Computed values

hydroxylated wurtzite ZnO(0001) (5.6 bridging OH/nm²), surface O atom (bonded to Zn, and to Ga of the adsorbate; accepting an H bond from O; 0.6 Å above the adsorbate-free surface's top heavy atom) beside the adsorbed product of the step O-H* + Ga(NMe2)3 → O-Ga(NMe2)2* + HNMe2, adsorbate coverage of 0.92 per nm² by r2SCAN ΔSCF on r2SCAN+rVV10 geometries (remark: its lab check passed, but had no case like this; the slab has an unscreened polarization field; the product may have lower forms) -> final-state (screening) part of the O 1s shift (relative to the substrate's own line) 0.24 eV